At the r2SCAN+rVV10 level, an unsupported (100) nanosheet comprising 6 cationic layers of orthorhombic Pbcn-HfO2 (indexed with a = 4.9 Å, b = 5.7 Å, c = 5.2 Å, no adsorbates) (remark: not checked against measurements; the k-mesh can miss a band edge) shows a two-surface average ionization energy (IE) of 7.70 eV, an E_vac − E_CBM averaged over both faces of 3.17 eV and a theoretical energy gap (counting any surface states) of 4.5 eV.